Ba6Au3SbAs2 (Immm)
functional: DFT-LDA
remark: doubtful: it includes the strain energy of another functional's geometry
formation energy referenced to the Fm-3m phases of Ba2AuSb and Ba2AuAs: -0.780 meV/atom